First-principles data

crystal; symmetry; system; theory; remark; relaxation volume in charge state +1 with the Fermi level at the valence band maximum [Å^3]; relaxation volume for q = +1, EF at the CBM [Å^3]
HfZrO4; Pc; Y on Hf's site next to interstitial H, an ordered alloy, in its lowest form at each charge; DD-r2SCAN; not checked against measurements; 9.0; 11.2